First-principles data

Calculations on the (021) face of SmBr3 (samarium(III) bromide) (No. 63) (top layer Br, then Sm) with r²SCAN+rVV10 yield a surface energy of 0.2 J/m².